Calculated properties

Task: estimate the HSE06 with spin-orbit coupling result for tetragonal Al2 Be1 C2 (space group I-42d).
Answer: difference between the direct and fundamental band gaps (HSE06+SOC) 0.00 eV and HSE06 energy gap without minus with spin-orbit interaction 0.00 eV

Q: What does HSE06 with spin-orbit coupling give for rhombohedral bismuth sulfide (space group R-3m)?
A: The difference between the direct and fundamental band gaps (HSE06+SOC) is 0.00 eV and the HSE06 energy gap without minus with spin-orbit interaction is 0.67 eV.

Q: What does HSE06 with spin-orbit coupling give for monoclinic ordered In0.3Al0.7Sb (space group Cm)?
A: The difference between the direct and fundamental band gaps (HSE06+SOC) is 0.00 eV and the HSE06 energy gap without minus with spin-orbit interaction is 0.24 eV.

Q: What does HSE06 with spin-orbit coupling give for tetragonal ordered CuGa0.5Al0.5Te2 (space group I-4)?
A: The difference between the direct and fundamental band gaps (HSE06+SOC) is 0.11 eV and the HSE06 energy gap without minus with spin-orbit interaction is 0.23 eV.

Task: estimate the HSE06 with spin-orbit coupling result for Ag2CdGeSe4 (space group Pc).
Answer: difference between the direct and fundamental band gaps (HSE06+SOC) 0.00 eV and HSE06 energy gap without minus with spin-orbit interaction 0.09 eV

Q: What does HSE06 with spin-orbit coupling give for CuAu2TaTe4 (space group P-42m)?
A: The difference between the direct and fundamental band gaps (HSE06+SOC) is 0.43 eV and the HSE06 energy gap without minus with spin-orbit interaction is 0.08 eV.

Task: estimate the HSE06 with spin-orbit coupling result for monoclinic ordered Ga0.2Al0.8P (space group P2_1).
Answer: difference between the direct and fundamental band gaps (HSE06+SOC) 0.40 eV and HSE06 energy gap without minus with spin-orbit interaction 0.02 eV

Q: What does HSE06 with spin-orbit coupling give for trigonal ordered Rb0.5Na0.5CuTe (space group P-3m1)?
A: The difference between the direct and fundamental band gaps (HSE06+SOC) is 0.00 eV and the HSE06 energy gap without minus with spin-orbit interaction is 0.19 eV.

Q: What does HSE06 with spin-orbit coupling give for cubic ordered AcAs0.25P0.75 (space group Pm-3m)?
A: The difference between the direct and fundamental band gaps (HSE06+SOC) is 0.00 eV and the HSE06 energy gap without minus with spin-orbit interaction is 0.15 eV.

Q: What does HSE06 with spin-orbit coupling give for PbBi4S7 (space group P-3m1)?
A: The difference between the direct and fundamental band gaps (HSE06+SOC) is 0.00 eV and the HSE06 energy gap without minus with spin-orbit interaction is 0.62 eV.

Task: estimate the HSE06 with spin-orbit coupling result for trigonal Hf2 Ni1 S4 (space group P-3m1).
Answer: difference between the direct and fundamental band gaps (HSE06+SOC) 0.00 eV and HSE06 energy gap without minus with spin-orbit interaction 0.01 eV

Q: What does HSE06 with spin-orbit coupling give for tetragonal Cu1 Ga1 Te4 Zn2 (space group I-4)?
A: The difference between the direct and fundamental band gaps (HSE06+SOC) is 0.00 eV and the HSE06 energy gap without minus with spin-orbit interaction is 0.27 eV.

Q: What does HSE06 with spin-orbit coupling give for Cu2MgHfTe4 (space group P-42m)?
A: The difference between the direct and fundamental band gaps (HSE06+SOC) is 0.23 eV and the HSE06 energy gap without minus with spin-orbit interaction is 0.06 eV.

Task: estimate the HSE06 with spin-orbit coupling result for Zn2GeSiAs4 (space group I-4).
Answer: difference between the direct and fundamental band gaps (HSE06+SOC) 0.15 eV and HSE06 energy gap without minus with spin-orbit interaction 0.08 eV

Q: What does HSE06 with spin-orbit coupling give for monoclinic ordered BeGe0.5Si0.5As2 (space group P2_1)?
A: The difference between the direct and fundamental band gaps (HSE06+SOC) is 0.31 eV and the HSE06 energy gap without minus with spin-orbit interaction is 0.09 eV.

Task: estimate the HSE06 with spin-orbit coupling result for tetragonal I9 In4 Na5 (space group I4/mmm).
Answer: difference between the direct and fundamental band gaps (HSE06+SOC) 0.05 eV and HSE06 energy gap without minus with spin-orbit interaction 0.07 eV

Q: What does HSE06 with spin-orbit coupling give for orthorhombic Bi3 Na1 O8 (space group Cmmm)?
A: The difference between the direct and fundamental band gaps (HSE06+SOC) is 0.00 eV and the HSE06 energy gap without minus with spin-orbit interaction is -0.05 eV.

Q: What does HSE06 with spin-orbit coupling give for Be4Si3BC3N (space group P63mc)?
A: The difference between the direct and fundamental band gaps (HSE06+SOC) is 2.27 eV and the HSE06 energy gap without minus with spin-orbit interaction is 0.01 eV.

Task: estimate the HSE06 with spin-orbit coupling result for BiGeTe3 (space group C2/m).
Answer: difference between the direct and fundamental band gaps (HSE06+SOC) 0.00 eV and HSE06 energy gap without minus with spin-orbit interaction 0.70 eV

Task: estimate the HSE06 with spin-orbit coupling result for CuBe2GaTe4 (space group I-4).
Answer: difference between the direct and fundamental band gaps (HSE06+SOC) 0.25 eV and HSE06 energy gap without minus with spin-orbit interaction 0.27 eV

Task: estimate the HSE06 with spin-orbit coupling result for AgCd2GaTe4 (space group I-42m).
Answer: difference between the direct and fundamental band gaps (HSE06+SOC) 0.00 eV and HSE06 energy gap without minus with spin-orbit interaction 0.25 eV

Q: What does HSE06 with spin-orbit coupling give for cubic In5 Na1 S4 Se4 (space group F-43m)?
A: The difference between the direct and fundamental band gaps (HSE06+SOC) is 0.01 eV and the HSE06 energy gap without minus with spin-orbit interaction is 0.07 eV.

Task: estimate the HSE06 with spin-orbit coupling result for zinc-blende magnesium sulfide.
Answer: difference between the direct and fundamental band gaps (HSE06+SOC) 0.00 eV and HSE06 energy gap without minus with spin-orbit interaction 0.03 eV

Task: estimate the HSE06 with spin-orbit coupling result for rhombohedral Bi2 Se4 Sr1 (space group R-3m).
Answer: difference between the direct and fundamental band gaps (HSE06+SOC) 0.00 eV and HSE06 energy gap without minus with spin-orbit interaction 0.69 eV

Q: What does HSE06 with spin-orbit coupling give for tetragonal Be1 Mg1 P4 Si2 (space group I-4)?
A: The difference between the direct and fundamental band gaps (HSE06+SOC) is 0.00 eV and the HSE06 energy gap without minus with spin-orbit interaction is 0.02 eV.

Q: What does HSE06 with spin-orbit coupling give for cubic cuprous oxide (space group Pn-3m)?
A: The difference between the direct and fundamental band gaps (HSE06+SOC) is 0.00 eV and the HSE06 energy gap without minus with spin-orbit interaction is 0.11 eV.

Task: estimate the HSE06 with spin-orbit coupling result for tetragonal sodium bismuth sulfide (space group P4_12_12).
Answer: difference between the direct and fundamental band gaps (HSE06+SOC) 0.00 eV and HSE06 energy gap without minus with spin-orbit interaction 0.66 eV

Task: estimate the HSE06 with spin-orbit coupling result for AgZnInTe3 (space group Cm).
Answer: difference between the direct and fundamental band gaps (HSE06+SOC) 0.00 eV and HSE06 energy gap without minus with spin-orbit interaction 0.16 eV

Task: estimate the HSE06 with spin-orbit coupling result for tetragonal Cd1 Mg2 P2 (space group I-42d).
Answer: difference between the direct and fundamental band gaps (HSE06+SOC) 0.00 eV and HSE06 energy gap without minus with spin-orbit interaction 0.00 eV

Q: What does HSE06 with spin-orbit coupling give for chalcopyrite BeCN2?
A: The difference between the direct and fundamental band gaps (HSE06+SOC) is 0.00 eV and the HSE06 energy gap without minus with spin-orbit interaction is 0.00 eV.

Task: estimate the HSE06 with spin-orbit coupling result for Cu2CdGeTeSe3 (space group Cm).
Answer: difference between the direct and fundamental band gaps (HSE06+SOC) 0.00 eV and HSE06 energy gap without minus with spin-orbit interaction 0.12 eV

Q: What does HSE06 with spin-orbit coupling give for monoclinic Ba5 Ge2 N6 (space group C2/c)?
A: The difference between the direct and fundamental band gaps (HSE06+SOC) is 0.01 eV and the HSE06 energy gap without minus with spin-orbit interaction is 0.01 eV.